Calculated properties

Q: What does r²SCAN+rVV10 give for the (100) surface of SrMo2O5(SeO3)2 in P-1, no. 2?
A: The surface energy σ is 0.2 J/m^2.